Computed values

According to r²SCAN+rVV10 shifted to the HSE06 gap, CsLaZnSe3 (Cmcm) has a static index of refraction (electronic only) of 2.26, a clamped-ion dielectric permittivity ε(∞) of 5.12, a refractive index n (λ = 589 nm) of 2.39, a Δn (long-wavelength limit) of 0.120, a Δn at 589 nm of 0.151 and an Abbe's number of 13.

According to r²SCAN+U shifted to the HSE06 gap, Cr2F5 (C2/c) has a static index of refraction (electronic only) of 1.59, a clamped-ion dielectric permittivity ε(∞) of 2.53, a refractive index n (λ = 589 nm) of 1.63, a Δn (long-wavelength limit) of 0.039, a Δn at 589 nm of 0.055 and an energy at which direct absorption first reaches 1 per micrometre of 2.64 eV.

At the r²SCAN shifted to the HSE06 gap level, SrZrSiO5 (C2/c) shows a static index of refraction (electronic only) of 1.80, a clamped-ion dielectric permittivity ε(∞) of 3.23, a refractive index n (λ = 589 nm) of 1.82, a Δn (long-wavelength limit) of 0.077, a Δn at 589 nm of 0.083 and an Abbe's number of 48.

At the r²SCAN+U shifted to the HSE06 gap level, CaV$_3$O$_8$ (C2/m, monoclinic) shows a static index of refraction (electronic only) of 2.09, a clamped-ion dielectric permittivity ε(∞) of 4.37, a refractive index n (λ = 589 nm) of 2.17, a Δn (long-wavelength limit) of 0.067, a Δn at 589 nm of 0.091 and an energy at which direct absorption first reaches 1 per micrometre of 3.12 eV.

According to r²SCAN+rVV10 shifted to the HSE06 gap, LiPb$_2$BiO$_4$ (Pmmn, orthorhombic) has a static index of refraction (electronic only) of 2.22, a clamped-ion dielectric permittivity ε(∞) of 4.91, a refractive index n (λ = 589 nm) of 2.34, a Δn (long-wavelength limit) of 0.055, a Δn at 589 nm of 0.050 and an energy at which direct absorption first reaches 1 per micrometre of 2.96 eV.

According to r²SCAN shifted to the HSE06 gap+SOC, FrPaB$_2$O$_6$ (Pmn2$_1$, orthorhombic) has a static index of refraction (electronic only) of 1.69, a clamped-ion dielectric permittivity ε(∞) of 2.87, a refractive index n (λ = 589 nm) of 1.72, a Δn (long-wavelength limit) of 0.027, a Δn at 589 nm of 0.030 and an Abbe's number of 46.

At the r²SCAN+rVV10 shifted to the HSE06 gap level, NaTlCl$_2$ (R$\bar{3}$m, rhombohedral) shows a static index of refraction (electronic only) of 1.90, a clamped-ion dielectric permittivity ε(∞) of 3.61, a refractive index n (λ = 589 nm) of 1.95, a Δn (long-wavelength limit) of 0.053, a Δn at 589 nm of 0.058 and an Abbe's number of 23.

According to r²SCAN+rVV10 shifted to the HSE06 gap, CuN2F2 (C2/m) has a static index of refraction (electronic only) of 1.48, a clamped-ion dielectric permittivity ε(∞) of 2.18, a refractive index n (λ = 589 nm) of 1.49, a Δn (long-wavelength limit) of 0.073, a Δn at 589 nm of 0.073 and an Abbe's number of 66.